{"compound": "adsorbate-free W(110)", "system": "I atom (bonded to 3 W of the surface) of reacted HI (split into I (on W) and H (on W)), surface coverage 0.88 nm⁻²", "method": "r²SCAN+rVV10", "remark": "other products may be lower", "d_min(I_ads–W_surf) [Å]": 2.83, "d_max(I–W_surf) [Å]": 2.85, "height relative to the topmost heavy atom of the surface before adsorption [Å]": 2.3}